{"formula": "Ta2W", "sg": "C2/m, monoclinic", "case": "Nb substituting for W (NbW), substituted fraction x = 1/12", "xc": "HSE12s", "N(E) within ~0.4 eV of EF [states/eV per atom]": 0.847}
{"formula": "Ru2IrSi3", "sg": "P4/mmm, tetragonal", "xc": "r2SCAN+SOC", "N(E) within ~0.2 eV of EF [states/eV per atom]": 0.484}
{"formula": "TiCu5", "sg": "F-43m, cubic", "case": "vanadium substituting for Ti, substituted fraction x = 1/4", "xc": "PBEsol", "remark": "doubtful: the average over energy may be far from the value at the Fermi level itself, and can even change the other way", "N(E) within ~0.4 eV of EF [states/eV per atom]": 0.648}
{"formula": "BaMnF4", "sg": "Cmc2_1, orthorhombic", "case": "(0 1 0)-oriented surface, 15.1 Å thick film", "xc": "LDA+U", "remark": "not the ground state", "IP [eV]": 5.04}